Computed values

SbAgSn2Al2 in P-6m2 by GGA-PBE => energy of formation 0.17 eV per atom
IrCo2Ni in P3m1, trigonal by GGA-PBEsol => energy of formation 0.07 eV per atom
Cs4PtPdC4 in P-3m1 by PET-OMat-S (machine-learned potential) => energy of formation -0.09 eV per atom
Zr2Ni2GeSi3 in Pm, monoclinic by WC (remark: doubtful: it includes the strain energy of another functional's geometry) => energy of formation -0.46 eV per atom
Ag2NiSn in F-43m, cubic by GGA-PBEsol => energy of formation 0.02 eV per atom
Hf3Si3N8 in R3, rhombohedral by vdW-DF-cx (remark: doubtful: it includes the strain energy of another functional's geometry) => energy of formation -1.49 eV per atom
Fe3PtPdNi in Pmm2, orthorhombic by GGA-PBEsol (remark: doubtful: it includes the strain energy of another functional's geometry) => energy of formation -0.07 eV per atom
Ag6CS in P-6m2 by GGA-PBE => energy of formation 0.66 eV per atom